Simulation summary

We ran HSE06 on Ba3Ti2O7 (I4/mmm) and found that its lattice parameter a is 3.990 angstrom, its unit cell dimension c is 21.29 angstrom, its calculated density is 6.071 g/cm3, its ⟨d_NN⟩ is 2.168 angstrom and its average distance from Ba to its 9 nearest neighbors is 2.800 angstrom.